Calculated properties

Task: estimate the r2SCAN+rVV10 result for the reaction HfCp(OMe)3 → C8H13HfO3* + H* (by C-H scission; HfCp(OMe)3 = (cyclopentadienyl)trimethoxohafnium) at a full inhibitor layer of aniline (bound by aniline → C6H6N* + ½ H2; 2.0 per nm²), less one molecule per cell, on bare W(110) (1.48 nm² cell).
Answer: qB(reacting C, TS) from Bader charge analysis -0.42 e and qB(reacting H, TS) from Bader charge analysis -0.14 e

Q: What does r2SCAN+rVV10 give for the reaction C-H* + RuO4 → C-(RuO4·H)* at a full inhibitor layer of bis(dimethylamino)dimethylsilane (bound by SiMe2(NMe2)2 + H* → SiC4H12N* + C2H7N; 0.7 per nm²) on methylated amorphous SiO₂ as a model for SiOCH, with 2.8 Si–CH₃ nm⁻² and 1.4 OH nm⁻² (in-plane cell area 1.45 nm²) (remark: one patch of a glass that a learned potential made; the slab may have a lower form)?
A: The qB(reacting C, TS) from Bader charge analysis is -0.84 e and the qB(reacting H, TS) from Bader charge analysis is 0.42 e.

Q: What does r2SCAN+rVV10 give for the reaction Mo(NtBu)2(NMe2)2 → C12H29MoN4* + H* (by C-H scission; Mo(NtBu)2(NMe2)2 = bis(tert-butylimido)bis(dimethylamido)molybdenum) on pristine Ru(0001) (in-plane cell area 1.57 nm²)?
A: The qB(reacting C, TS) from Bader charge analysis is -0.17 e and the qB(reacting H, TS) from Bader charge analysis is -0.04 e.

Task: estimate the r2SCAN+rVV10 result for the reaction RuCp2 → C10H9Ru* + H* (by C-H scission, on the surface's metal atoms; RuCp2 = bis(cyclopentadienyl)ruthenium) on bare TiN(100) surface (in-plane cell area 1.16 nm²).
Answer: qB(reacting C, TS) from Bader charge analysis -0.27 e and qB(reacting H, TS) from Bader charge analysis -0.09 e

Q: What does r2SCAN+rVV10 give for the reaction BuCCH → C6H9* + H* (by C-H scission; BuCCH = 1-hexyne) on pristine Mo(110) (in-plane cell area 1.12 nm²)?
A: The qB(reacting C, TS) from Bader charge analysis is -0.83 e and the qB(reacting H, TS) from Bader charge analysis is -0.11 e.

Task: estimate the r2SCAN+rVV10 result for the reaction OctPO3H2 → C8H18O3P* + H* (by C-H scission; OctPO3H2 = octylphosphonic acid) on pristine Cu(111) (in-plane cell area 1.48 nm²) (remark: crowded by its periodic images).
Answer: qB(reacting C, TS) from Bader charge analysis -0.19 e and qB(reacting H, TS) from Bader charge analysis -0.14 e

Task: estimate the r2SCAN+rVV10 result for the reaction H(g) + CH3* → CH2* + H2(g) (abstraction by a radical) at a surface C atom on 4H-polytype SiC(0001̄) otherwise covered by H (neighbouring C site occupied by H, cell area 0.98 nm²).
Answer: net charge of the reacting C atom from Bader analysis of the transition state -0.07 e

Task: estimate the r2SCAN+rVV10 result for the reaction Hacac → C5H7O2* + H* (by C-H scission; Hacac = acetylacetone (enol)) on pristine Co(0001) (in-plane cell area 0.84 nm²).
Answer: qB(reacting C, TS) from Bader charge analysis -0.13 e and qB(reacting H, TS) from Bader charge analysis -0.12 e

Q: What does r2SCAN+rVV10 give for the reaction BuSH → SH* + C4H9* (BuSH = butanethiol) on pristine Ta(110) (in-plane cell area 1.23 nm²)?
A: The qB(reacting C, TS) from Bader charge analysis is -0.20 e and the qB(reacting S, TS) from Bader charge analysis is -0.63 e.

Q: What does r2SCAN+rVV10 give for the reaction Ru(PhEt)(Et-chd) → C16H21Ru* + H* (by C-H scission; Ru(PhEt)(Et-chd) = (1-ethyl-1,4-cyclohexadiene)(ethylbenzene)ruthenium) on bare Pt(111) (1.07 nm² cell) (remark: crowded by its periodic images; its electronic state is in doubt)?
A: The qB(reacting C, TS) from Bader charge analysis is -0.16 e and the qB(reacting H, TS) from Bader charge analysis is 0.07 e.

Task: estimate the r2SCAN+rVV10 result for the reaction Ru(tmm)(CO)3 → RuC7H6O3* (in which its C bonds to the surface's O; Ru(tmm)(CO)3 = tricarbonyl(trimethylenemethane)ruthenium) on monoclinic ZrO₂(1̄11), hydroxylated (4.5 bridging OH per nm²) (in-plane cell area 1.33 nm²).
Answer: qB(reacting C, TS) from Bader charge analysis 1.12 e

Task: estimate the r2SCAN+rVV10 result for the reaction butanal → C4H7O* + H* (by C-H scission) on amorphous WO₃ with 4.1 × 10¹⁴ OH/cm² (model of W native oxide) (in-plane cell area 1.46 nm²) (remark: an unconfirmed saddle; its electronic state is in doubt; one patch of a glass that a learned potential made).
Answer: qB(reacting C, TS) from Bader charge analysis 1.01 e and qB(reacting H, TS) from Bader charge analysis 0.55 e

Task: estimate the r2SCAN+rVV10 result for the reaction [C4H10N]H* + RuO4 → [C4H10N]ORuO2(OH)* at a full inhibitor layer of butylamine (bound by BuNH2 → C4H11N*; 1.7 per nm²) on non-crystalline Si₃N₄ with 4.3 surface NH₂ and 4.3 surface NH per square nanometer (in-plane cell area 1.16 nm²) (remark: one patch of a glass that a learned potential made; the slab has a lower form).
Answer: qB(reacting C, TS) from Bader charge analysis -0.09 e and qB(reacting H, TS) from Bader charge analysis 0.38 e